Sn$_{7}$Ge$_{3}$Si$_{2}$ (P3m1) | DFT-PBE | lattice constant a 4.414 Å | lattice constant c 21.65 Å | density 5.023 g/cm³ | mean distance to the nearest neighbour 2.632 Å | shortest distance from Ge to its first shell of neighbours 2.500 Å | longest distance from Ge to its first shell of neighbours 2.698 Å
PbCaTi$_{2}$O$_{6}$ (P4/mmm) | DFT-PBE | lattice constant a 3.923 Å | lattice constant c 7.859 Å | density 6.028 g/cm³ | mean distance to the nearest neighbour 2.111 Å
ordered Si$_{0.5}$Ge$_{0.25}$Sn$_{0.25}$ (P$\bar{4}$m2), -1.2% biaxial strain in the (001) plane | DFT (LDA) | lattice constant a 3.999 Å | lattice constant c 5.806 Å | density 4.427 g/cm³ | mean distance to the nearest neighbour 2.440 Å | shortest distance from Sn to its first shell of neighbours 2.536 Å | longest distance from Sn to its first shell of neighbours 2.536 Å
ordered Ta$_{0.5}$Nb$_{0.5}$P (P$\bar{6}$m2), at 3 GPa | DFT-PBEsol | lattice constant a 3.344 Å | lattice constant c 6.401 Å | density 8.995 g/cm³ | mean distance to the nearest neighbour 2.507 Å | mean distance from the P site to its 6 nearest neighbours 2.508 Å